Calculated properties

CHGNet 0.3.0 (machine-learned potential) gives CaCu$_{6}$As$_{2}$ (P4/mmm) (+3.38% shear, axes [110] and [001]) (remark: doubtful: it relaxed to a cell whose proportions differ from the given one's by over 8%) an energy relative to the unstrained structure of 1.691 meV atom⁻¹ and a shearing stress (τ) of 1.014 GPa.

PET-MAD-S 1.6 (machine-learned potential) gives Ca$_{2}$SnO$_{4}$ (Pbam) ((010) plane strained biaxially by -1.5%) an energy relative to the unstrained structure of 4.190 meV atom⁻¹ and an average in-plane normal stress (+ tensile, − compressive) of -3.483 GPa.